First-principles data

- InGa5Sn4 in P4/mmm: r2SCAN meta-GGA orbital-resolved DOS at E<sub>F</sub> for In 5s (eV⁻¹ per In atom) 0.13, orbital-resolved DOS at E<sub>F</sub> for In 5p (eV⁻¹ per In atom) 0.28, orbital-resolved DOS at E<sub>F</sub> for Ga 4s (eV⁻¹ per Ga atom) 0.11, orbital-resolved DOS at E<sub>F</sub> for Ga 4p (eV⁻¹ per Ga atom) 0.31, orbital-resolved DOS at E<sub>F</sub> for Sn 5s (eV⁻¹ per Sn atom) 0.087, orbital-resolved DOS at E<sub>F</sub> for Sn 5p (eV⁻¹ per Sn atom) 0.39
- Sr<sub>2</sub>RhZn<sub>3</sub>Sn<sub>4</sub> in P-4m2, tetragonal: r2SCAN meta-GGA interband ε<sub>2</sub> averaged over 800–2500 nm 30
- Sc<sub>4</sub>PtCu<sub>2</sub>Al in R-3m, rhombohedral: r2SCAN meta-GGA σ<sub>abs</sub>/V for a small spherical nanoparticle in water at λ = 400–700 nm 21 μm²/μm³, σ<sub>abs</sub>/V for a small spherical nanoparticle in water at λ = 700–1350 nm 7.4 μm²/μm³
- Rb2KCdF6 in P21/c: HSE06 hybrid DFT largest magnitude of the magnetisation integrated over one F-centred atomic sphere 0.23 μB, largest magnitude of the magnetisation integrated over one Cd-centred atomic sphere 0.23 μB